Calculated properties

When Ag$_2$HgGeF$_8$ [#10] is calculated with r²SCAN, the average QTAIM atomic volume of Ag is 20.0 Å³, the average QTAIM atomic volume of Hg is 22.1 Å³, the average QTAIM atomic volume of Ge is 5.5 Å³ and the average QTAIM atomic volume of F is 14.5 Å³.